DFT results

[r²SCAN + T-matrix] α-aluminum oxide, Ta dopant on an Al site, in the q = +2 charge state (remark: not checked against measurements; the defect's scattering is probably a little low; a weak resonance can come from the cell's size): frequency of resonant phonon scattering = 3.4 THz
[r²SCAN + T-matrix] beta-silicon nitride, S dopant on a N site, N site at Wyckoff position 2c (3-fold axis), q = +1 (remark: not checked against measurements; the defect's scattering is probably a little low; a weak resonance can come from the cell's size; this method makes the pure crystal's conductivity far too high): frequency of resonant phonon scattering = 5.2 THz
[HSE06 (partly with r²SCAN force constants) + T-matrix] Si (silicon), vacancy on Si's site, in the q = +2 charge state (remark: not checked against measurements; the change in the bonds probably reaches beyond the atoms calculated; from a small supercell, whose images affect the defect strongly; a lower structure may have been missed; this charge state may not be the stable one; rough, as an atom is too loosely held to be harmonic): frequency of resonant phonon scattering = 1.9 THz
[PBEsol (partly with r²SCAN force constants) + T-matrix] GaN (gallium(III) nitride), As dopant on a N site, neutral charge state (remark: not checked against measurements): frequency of resonant phonon scattering = 3.1 THz